At the RPBE//rev-vdW-DF2 level, the reaction Al(CH3CH(CH2)CH3)2* + Ni(tmeda)Cl2* → Al(CH3CH(CH2)CH3)2Cl* + Ni(tmeda)Cl* on Al-terminated Ni2Al3(10-11) (tmeda: tetramethylethylenediamine) (remark: only an estimate, as no saddle converged) shows an activation barrier from reactants adsorbed at infinite separation of 1.50 eV.
According to rev-vdW-DF2, c-[C(CHCH2)CH(O)CHCHCH]* + O* → c-[C(CHCH)CH(O)CHCHCH]* + OH* on Rh(100) (remark: this method missed its lab check) has an activation barrier from reactants adsorbed at infinite separation of 1.33 eV.